DFT results

HSE06 predicts that an Au_i center in cubic Al8SbAs7 (F-43m) (chemically ordered alloy) has a shortest Au–Al bond length, q = +1 of 2.51 Å and a shortest Au–Al bond length, q = -1 of 2.51 Å.